Simulation summary

ordered K₂Se₀.₅S₂.₅ (Cm) by DFT (PBEsol) (remark: without LO-TO splitting) => highest Γ-point phonon frequency 439 1/cm
GaMgRu (Pmmm) by optB88-vdW (remark: without LO-TO splitting) => highest Γ-point phonon frequency 314 1/cm
Cu₂Pd₃ (R-3m), at 8 gigapascals by hybrid DFT (HSE06) (remark: without LO-TO splitting) => highest Γ-point phonon frequency 257 1/cm
HfO₃Sn (R3m) by PET-OMAD-S (machine-learned potential) (remark: without LO-TO splitting) => highest Γ-point phonon frequency 582 1/cm
C₂SiSnY₆ (Fm-3m) by DFT (r2SCAN) (remark: without LO-TO splitting) => highest Γ-point phonon frequency 504 1/cm
Cu3Au-type MnNi₃ by DFT (PBEsol) (remark: without LO-TO splitting) => highest Γ-point phonon frequency 301 1/cm
Cl₆GeSr (Fm-3m) by hybrid DFT (HSE06) (remark: without LO-TO splitting) => highest Γ-point phonon frequency 345 1/cm
CuSn₄ (Ccce) by DFT (r2SCAN) (remark: without LO-TO splitting) => highest Γ-point phonon frequency 150 1/cm
BaCu₂ (P6/mmm), constrained to the BaAu₂ lattice by hybrid DFT (HSE06) (remark: without LO-TO splitting) => highest Γ-point phonon frequency 102 1/cm
AlGaS₂Se (Cm), (100) plane strained biaxially by +1%, remaining dimensions unchanged by rVV10 (remark: without LO-TO splitting) => highest Γ-point phonon frequency 469 1/cm
IrPd (P-6m2) by PET-OMat-S (machine-learned potential) (remark: without LO-TO splitting) => highest Γ-point phonon frequency 198 1/cm
HfN₂Ti₃Zr₄ (Fmmm) by DFT (PBEsol) (remark: without LO-TO splitting) => highest Γ-point phonon frequency 543 1/cm
RbNaLi2Se2 (P4mm) by DFT (PBEsol) (remark: without LO-TO splitting) => highest Γ-point phonon frequency 391 1/cm
CsF₄LiRb₂ (Imm2) by DFT (PBEsol) (remark: without LO-TO splitting) => highest Γ-point phonon frequency 371 1/cm
magnesium cyanamide (MgCN₂) (R-3m), (0001) plane strained biaxially by +2%, remaining dimensions unchanged by DFT (PBEsol) (remark: without LO-TO splitting) => highest Γ-point phonon frequency 2118 1/cm
C₂N₂NbZr₃ (P-6m2) by PET-OMAD-S (machine-learned potential) (remark: without LO-TO splitting) => highest Γ-point phonon frequency 680 1/cm